Crystal	Space group	Functional	Remark	Formation enthalpy [eV per atom]
MgHgO2	R-3m	vdW-DF-C09	-	-1.75
YSc5Al4	P4/mmm	PBEsol	-	-0.37
Tl2BaCd2O4	C2/m	r²SCAN+rVV10	doubtful: it includes the strain energy of another functional's geometry	-1.33
RhRu2Al3	P4/mmm	rSCAN	doubtful: it includes the strain energy of another functional's geometry	-0.86